Task: estimate the HSE06 result for a magnesium atom occupying an aluminum lattice site neighboring an aluminum-site vacancy (MgAl–VAl) in wurtzite AlN (No. 186) (remark: Mg_Al–v_Al can rearrange into a lower defect).
Answer: net magnetic moment of the defect with charge -2 2 μB and net magnetic moment of the defect with charge -3 1 μB

Q: What does r²SCAN with HSE06 band edges give for a native platinum interstitial (Pt(i)) in orthorhombic tantalum platinum selenide Ta2Pt3Se8 (No. 55)?
A: The transition level ε(0/+) measured from the VBM is 0.50 eV and the transition level ε(0/+) measured down from the CBM is 0.66 eV.

Task: estimate the r²SCAN with HSE06 band edges result for a zirconium atom occupying a praseodymium lattice site (ZrPr) in monoclinic Pr2(HPO3)3·H2O (No. 14) (site 4e at 0.09 0.21 0.46, in equilibrium with the phases into which the crystal would decompose).
Answer: formation energy E_f of the defect with charge +1 for a Fermi level at the top of the valence band -2.59 eV, formation energy E_f of the defect with charge 0 for a Fermi level at the top of the valence band 2.48 eV and formation energy E_f of the defect with charge -1 for a Fermi level at the top of the valence band 9.02 eV

Task: estimate the r²SCAN+rVV10 result for a (11-24)-oriented surface of hexagonal potassium zinc antimonide KZnSb (No. 194) (terminated by KZnSb over KZnSb).
Answer: azimuthally averaged tensile surface stress 0.1 N/m

Q: What does r²SCAN with HSE06 band edges give for a sulfur atom occupying a phosphorus lattice site (SP) in triclinic barium phosphide BaP8 (No. 2) (site 2i at 0.1 0.38 0.67)?
A: The transition level ε(0/+) measured from the VBM is 0.85 eV, the transition level ε(0/+) measured down from the CBM is 0.60 eV, the transition level ε(-/0) measured from the VBM is 0.90 eV and the transition level ε(-/0) measured down from the CBM is 0.55 eV.

Task: estimate the r²SCAN+rVV10 result for a (001)-oriented surface of orthorhombic UO2(OH)2 (No. 64) (terminated by OH over O).
Answer: azimuthally averaged tensile surface stress 1.8 N/m

Task: estimate the r²SCAN result for orthorhombic niobium nickel phosphide NbNiP (No. 62).
Answer: heat of formation -0.91 eV atom⁻¹

Q: What does r²SCAN+rVV10 with HSE06 band edges give for a chromium atom occupying a germanium lattice site (CrGe) in triclinic ordered GeSe0.75S0.25 (No. 2) (site 2i at 0.24 0.62 0.62, in the growth that favours it most)?
A: The formation energy E_f of the defect with charge +1 for a Fermi level at the top of the valence band is 1.13 eV, the formation energy E_f of the defect with charge 0 for a Fermi level at the top of the valence band is 1.37 eV, the formation energy E_f of the defect with charge -1 for a Fermi level at the top of the valence band is 2.51 eV and the formation energy E_f of the defect with charge -2 for a Fermi level at the top of the valence band is 4.12 eV.

Task: estimate the r²SCAN result for a (010)-oriented surface of monoclinic sodium neodymium osmium oxide NaNd2OsO6 (No. 14) (terminated by O over O and Nd).
Answer: change in distance of the outermost O atoms from the slab midplane on relaxation -0.25 Å

Q: What does r²SCAN+rVV10 give for a (001)-oriented surface of orthorhombic CsPbBr3 (terminated by half a plane of Br over Pb, from the bulk band edges)?
A: The electron affinity (EA) is 3.35 eV.

Task: estimate the r²SCAN result for a self-trapped hole in ZrRhSb (F-43m) (remark: no self-trapped carrier was found).
Answer: polaron stabilization energy 0.00 eV

Q: What does r²SCAN+rVV10 with HSE06 band edges give for an antimony-site vacancy (VSb) in cubic ordered Ga0.875Al0.125Sb (No. 216) (site 16e at 0.37 0.37 0.37, in the growth that favours it most) (remark: further charges may be stable)?
A: The formation energy E_f of the defect with charge +1 for a Fermi level at the top of the valence band is 2.71 eV, the formation energy E_f of the defect with charge -1 for a Fermi level at the top of the valence band is 3.42 eV, the formation energy E_f of the defect with charge -2 for a Fermi level at the top of the valence band is 3.77 eV and the formation energy E_f of the defect with charge -3 for a Fermi level at the top of the valence band is 4.19 eV.

Q: What does r²SCAN+rVV10 give for the (103) surface of Cu2InAlTe4 (I-42m) (ending in half a plane of Cu over Te)?
A: The average surface energy is 0.55 J/m^2 and the mean direction-averaged surface stress (tensile positive) is 0.2 N/m.

Task: estimate the r²SCAN with HSE06 band edges result for Se vacancy in stannite CuZn2GaSe4 (I-42m) (in the growth that favours it most).
Answer: formation energy (EF = Eg/2) 2.32 eV

Q: What does HSE06 give for a (010)-oriented surface of orthorhombic strontium bismuth phosphide Sr3BiP (No. 62) (terminated by half a plane of SrBi over Sr, from the bulk band edges)?
A: The VBM depth below vacuum is 3.92 eV.

Q: What does HSE06 give for a gold atom occupying a zinc lattice site (AuZn) in rhombohedral zinc indium gallium oxide ZnInGaO4 (No. 160)?
A: The zero-phonon line for hole capture in charge state 0 is 1.94 eV, the reorganization energy for hole capture by the q = 0 defect is 1.08 eV, the mean phonon energy ħω for hole capture at q = 0 is 53 meV, the classical barrier ΔEb for non-radiative hole capture in the 0 charge state is 0.17 eV, the PL peak position for radiative hole capture by the 0 charge state is 0.86 eV and the emission linewidth at room temperature for hole capture by the 0 charge state is 0.64 eV.